DFT results

Within DD-r2SCAN, Rh on Si's site in β-Si3N4 (P63/m) (net spin 1 μB at charge 0 and 2 μB at charge -1) is found to have a ΔQ (0/-1) of 1.56 amu^½ Å and a maximum ionic displacement between the 0 and -1 charge states of 0.16 Å. Interstitial N in monoclinic HfO2 (P21/c) (net spin 0 μB at charge +1 and 1 μB at charge 0, in a metastable form at charge +1) was studied in r2SCAN, where its ΔQ (+1/0) equals 7.02 amu^½ Å and its maximum ionic displacement between the +1 and 0 charge states equals 0.93 Å.